Calculations on a divacancy (V2) (V_Ge–V_Ge) in Ge (at the measured lattice, charge -1, spin 1/2, about Cs symmetry, nucleus: Ge with 4 Ge at 2.45 to 2.50 Å, 2.5 Å from the atom with the most spin, mean of 2 alike, the lower in isotropic coupling's size of 2 such) with DD-PBE0 on HSE06 geometries (remark: this charge is never the stable one; may be spin-contaminated; the isotropic part lacks core polarization) yield an isotropic ⁷³Ge hyperfine constant of -2.12 MHz and a ⁷³Ge axial hyperfine parameter b (defined by A∥ = a + 2b) of -0.73 MHz. With PBEsol on HSE06 geometries, we obtain for the vacancy–Ge complex (V_Al–Ge_Al) in α-Al2O3 (charge +1, spin 3/2, about C3 symmetry, nucleus: Ge with 6 O at 1.86 to 1.94 Å, part of the defect, 3.82 Å from the atom with the most spin) (remark: a state with opposed spins is lower; the ground state is unsure; the isotropic part lacks core polarization) an isotropic ⁷³Ge hyperfine constant of 1.00 MHz and a ⁷³Ge axial hyperfine parameter b (defined by A∥ = a + 2b) of -0.03 MHz. Calculations on the C–Ge complex (C_i–Ge_Si) in Si (charge -1, spin 1/2, about Cs symmetry, nucleus: Ge with 4 Si at 2.41 to 2.47 Å, part of the defect, 3.97 Å from the atom with the most spin) with PBEsol on HSE06 geometries (remark: the isotropic part lacks core polarization) yield an isotropic ⁷³Ge hyperfine constant of 0.02 MHz and a ⁷³Ge axial hyperfine parameter b (defined by A∥ = a + 2b) of 0.02 MHz. With r²SCAN on HSE06 geometries, we obtain for P on Ge's site next to a vacancy of Si in zinc-blende SiGe (F-43m) (an ordered alloy, charge -2, spin 1/2, about Cs symmetry, nucleus: Ge with 4 Si at 2.41 to 2.44 Å, 4.19 Å from the atom with the most spin, mean of 2 alike) (remark: rough, as it's sensitive to the k-mesh; the isotropic part lacks core polarization) an isotropic ⁷³Ge hyperfine constant of -11.5 MHz and a ⁷³Ge axial hyperfine parameter b (defined by A∥ = a + 2b) of -1.72 MHz.